First-principles data

crystal & symmetry & theory & remark & mixing energy relative to CaMgSn and CaMgGe in the P4/nmm structure [meV per atom] \\
\hline
Ca4Mg4SnGe3 & I4mm & SCAN+rVV10 & doubtful: it includes the strain energy of another functional's geometry & 11.25 \\
Ca2Mg2SnGe & Imma & optB86b-vdW & doubtful: it includes the strain energy of another functional's geometry & 13.37 \\
Ca4Mg4Sn3Ge & I4mm & optB86b-vdW & doubtful: it includes the strain energy of another functional's geometry & 9.144 \\